According to HSE06 with r2SCAN's spin-orbit shift, a bilayer with GaGeTe on top of PtSeTe has a calculated band gap E_g of the bottom layer of 1.13 eV and a calculated band gap E_g of the top layer of 1.58 eV.
At the HSE06 with r2SCAN's spin-orbit shift level, a bilayer with Bi2Te2S on top of TiNBr (remark: unreliable, as it has next to no gap) shows a calculated band gap E_g of the bottom layer of 1.60 eV.
According to HSE06 with r2SCAN's spin-orbit shift, a bilayer with Mg(OH)2 on top of PtSeTe has a calculated band gap E_g of the bottom layer of 1.13 eV and a calculated band gap E_g of the top layer of 4.69 eV.
At the HSE06 with r2SCAN's spin-orbit shift level, a bilayer with PtSe2 on top of MoTeSe shows a calculated band gap E_g of the bottom layer of 1.59 eV and a calculated band gap E_g of the top layer of 1.74 eV.